First-principles data

At the transition-state theory on r2SCAN+rVV10 level, Mo(CO)6 adsorbed on a full inhibitor layer of trimethoxy(phenyl)silane (bound by SiPh(OMe)3 + H* → SiC8H11O2* + CH4O; 2.1 per nm²) on amorphous SiO2 with 4.1 OH per nm² (1.45 nm² cell, gas at 10 Pa) (remark: not checked against measurements; one patch of a glass that a learned potential made; the slab has a lower form; with estimated vibrations) shows a log10 θ_mol,eq (fractional, non-reactive) at 250 °C of -7.3.